Computed values

formula; space group; system; functional; result
SrAgVTe3; P21/m; neutral V-on-Ag antisite, 24-atom cell; r²SCAN; "density of states within about 0.4 eV of the Fermi level 0.443 states/eV per atom; spin polarisation near the Fermi level 88.80 %; net spin moment of the cell 12 μB; largest spin moment on one atom 2.562 μB"
InAu3; Fmmm, No. 69; -; r²SCAN; density of states within about 0.4 eV of the Fermi level 0.298 states/eV per atom
MnFe2CoNi8; P4/mmm; neutral Ni vacancy (site 1 of 3), 48-atom cell; PBEsol; "density of states within about 0.4 eV of the Fermi level 0.952 states/eV per atom; spin polarisation near the Fermi level -24.36 %; net spin moment of the cell 58.77 μB; largest spin moment on one atom 2.983 μB"
NiRu3; P-6m2, No. 187; substitutional Cu on the Ni site, 1 of 9 replaced; HSE06; density of states within about 0.4 eV of the Fermi level 0.651 states/eV per atom
GaMnZr2Hf3Sb2; Amm2, No. 38; -; vdW-DF2; "density of states within about 0.4 eV of the Fermi level 0.672 states/eV per atom; spin polarisation near the Fermi level 9.89 %; largest spin moment on one atom 3.539 μB"
Ta2WAl; P4/mmm; -; LDA; density of states within about 0.4 eV of the Fermi level 0.610 states/eV per atom
Pt4Ti3Si4; C2/m, No. 12; neutral Pt vacancy, 33-atom host supercell; r²SCAN; density of states within about 0.4 eV of the Fermi level 0.503 states/eV per atom
ZrScTe; P4/nmm, No. 129; substitutional In on the Sc site, 1 of 8 replaced; HISS; density of states within about 0.4 eV of the Fermi level 0.565 states/eV per atom
TaSi2 (tantalum disilicide); P3212, No. 153; neutral interstitial C atom, 27-atom host supercell; r²SCAN; density of states within about 0.4 eV of the Fermi level 0.268 states/eV per atom
Zn3Rh2La; P6/mmm, No. 191; -; r²SCAN; density of states within about 0.4 eV of the Fermi level 0.490 states/eV per atom
Sc2PtPd; Fm-3m; neutral Pd-on-Pt antisite, 32-atom cell; TM; density of states within about 0.4 eV of the Fermi level 0.665 states/eV per atom
AlNiRuMg; F-43m, No. 216; neutral Mg on the Ni site, 32-atom host supercell; mBEEF; density of states within about 0.4 eV of the Fermi level 0.361 states/eV per atom